DFT results

At the DD-PBE0 on HSE06 geometries level, a Mn-for-Zr substitution (Mn<sub>Zr</sub>) in monoclinic ZrO<sub>2</sub> (charge +1, spin 2, about C1 symmetry, nucleus: Mn with 6 O at 1.83 to 2.05 Å, part of the defect and with the most spin) (remark: not checked against measurements) shows a ⁵⁵Mn quadrupole coupling constant C<sub>Q</sub> of 26.5 MHz.
At the hybrid DFT (HSE06) level, a Mn-for-Hf substitution (Mn<sub>Hf</sub>) in zircon-type HfSiO<sub>4</sub> (charge +1, spin 2, about Cs symmetry, nucleus: Mn with 6 O at 1.89 to 2.10 Å, part of the defect and with the most spin) (remark: not checked against measurements; the ground state is unsure) shows a ⁵⁵Mn quadrupole coupling constant C<sub>Q</sub> of -28.7 MHz and a nuclear quadrupole coupling asymmetry η of 0.75.
At the DD-PBE0 on HSE06 geometries level, the Mn-Si pair (Mn<sub>Ga</sub>–Si<sub>Ga</sub>) in wurtzite GaN (P6<sub>3</sub>mc) (charge 0, spin 5/2, about Cs symmetry, nucleus: Mn with 4 N at 2.07 to 2.13 Å, part of the defect and with the most spin) (remark: not checked against measurements) shows a ⁵⁵Mn quadrupole coupling constant C<sub>Q</sub> of 18.9 MHz.